## InS (C2/m)
DFT-r2SCAN results
E_form: -0.7 eV/atom
lab value: InS (Pnnm): formation enthalpy = -138.1 kJ/mol (298.15 K)

## CrTiNbO6 (P3)
DFT-r2SCAN results
E_form: -2.9 eV/atom

## TiSiAs (P4/nmm)
DFT-r2SCAN results
E_form: -0.7 eV/atom

## AlZnNOF6 (Pnma)
HSE06+D3 results
E_form: -2.4 eV/atom